{"compound": "BaLa₂AlO₄N", "space_group": "#140", "method": "DFT-HSE06", "calculated minimum direct band gap [eV]": 2.67}
{"compound": "Pr3Sm2Ge3", "space_group": "I4cm", "method": "DFT-r2SCAN", "average volume per atom [Å3/atom]": 27.6}
{"compound": "scandium chromate", "space_group": "#42", "system": "element: O, hole: whole", "method": "r2SCAN, with a whole hole", "first inflection point of the O K-edge with a full core hole [eV]": 529.3, "full-core-hole first-peak position in O 1s XAS [eV]": 529.8, "X-ray absorption cross section at the first maximum of the oxygen K edge in the full-core-hole approximation [Mb]": 0.947, "O K-edge XANES main peak position with a full core hole [eV]": 531.3}
{"compound": "(102) Mo₃GaSi₅ surface", "space_group": "#62", "method": "RPBE", "DFT (RPBE) adsorption energy for O* [eV]": -0.72, "DFT (RPBE) adsorption energy for C* [eV]": 2.27, "RPBE adsorption energy difference E_ads(C) − E_ads(O) [eV]": 3.00}